DFT results

When the V_O (q = 0) defect in triclinic ZnFeSn₂O₆ in P1, no. 1 (lattice site 1a (0.55 0.4 0.36), μ_O at the O-rich limit) is calculated with r2SCAN+U, the change in total magnetic moment is 0.0 Bohr magnetons. When Li on Sr's site in SrCa2BiN in P4/mmm is calculated with r2SCAN+rVV10 with HSE06 band edges, the acceptor ionization energy (0/-) is 0.00 eV and the transition level ε(0/-) measured down from the CBM is 0.83 eV. We ran DFT-r2SCAN on a (001)-oriented orthorhombic Na₂Li₂B₂O₅ surface in Cmcm, no. 63 (top layer a half layer of NaO, then B, from the bulk band edges) and found that its ionization potential is 4.79 eV. When the Er_Pr defect in monoclinic Pr₄Ga₂O₉ in P2₁/c, no. 14 (4e site, x = 0.47, y = 0.59, z = 0.19, in the growth limit that most favours the defect) is calculated with r2SCAN with HSE06 band edges, the formation energy (EF = Eg/2) is 0.36 eV. We ran r2SCAN+rVV10 on EuTc2O8 in P-3m1 and found that its single-layer total magnetization is 7 μB per formula unit, its layer thickness z_max − z_min from atomic coordinates is 7.12 angstrom, its monolayer strain on release from the crystal is -1.4 %, its bulk interlayer spacing is 4.90 angstrom and its nearest atom-pair distance across the interlayer gap is 3.14 angstrom. When Al on Zn's site in CuZn2GaS4 in I-42m (in the growth that favours it most) is calculated with r2SCAN with HSE06 band edges, the formation energy E_f of the defect with charge +1 for a Fermi level at the top of the valence band is -1.02 eV, the formation energy E_f of the defect with charge -1 for a Fermi level at the top of the valence band is 4.19 eV and the formation energy E_f of the defect with charge -2 for a Fermi level at the top of the valence band is 7.66 eV. When O_N-P_Si in beta-Si₃N₄ in P6₃/m, no. 176 is calculated with DFT-r2SCAN (remark: the host may rearrange around O_N(-1)), the pair binding energy (O_N (q = -1) + P_Si (q = +1) -> (O_N–P_Si) (q = 0), > 0 is attractive) is 3.05 eV and the pair binding energy (O_N (q = -1) + P_Si (q = -1) -> (O_N–P_Si) (q = -2), > 0 is attractive) is 2.00 eV. When Si_Al-Hᵢ in alpha-Al₂O₃ in R3̄c, no. 167 is calculated with DFT-r2SCAN, the transition level ε(2+/0) measured from the VBM is 4.16 eV and the acceptor ionization energy (0/-) is 5.62 eV. When the V_Ga defect in tetragonal AgMg₂GaS₄ in I4̄2m, no. 121 is calculated with r2SCAN with HSE06 band edges (remark: further charges may be stable), the number of unpaired electrons (q = +3) is 0.00, the number of unpaired electrons (q = +2) is 1, the number of unpaired electrons (q = +1) is 0.00, the number of unpaired electrons (q = 0) is 1, the number of unpaired electrons (q = -1) is 0.00 and the number of unpaired electrons (q = -2) is 1. When a (110)-oriented cubic Mg₃Mo₂Al₁₈ surface in Fd3̄m, no. 227 (top layer a half layer of Al, then a half layer of MgMo, 2 Al, 2 Al, a half layer of Al and Mg₂MoAl₄) is calculated with DFT-r2SCAN, the WF is 4.27 eV. When a (001)-oriented orthorhombic Ba₃Ge₅ surface in Cmcm, no. 63 (top layer Ge, then BaGe₃) is calculated with DFT-r2SCAN, the WF is 3.91 eV. When the Oᵢ defect in H-LaBO₃ in P2₁/m, no. 11 is calculated with DFT-HSE06, the transition level ε(+/0) measured from the VBM is 0.47 eV, the donor ionization energy (+/0) is 5.78 eV, the transition level ε(0/2-) measured from the VBM is 1.97 eV and the transition level ε(0/2-) measured down from the CBM is 4.28 eV.